Within PET-OMAD-S (machine-learned potential), CsInCl3 (space group #225) is found to have a formation energy of -1.5 eV/atom.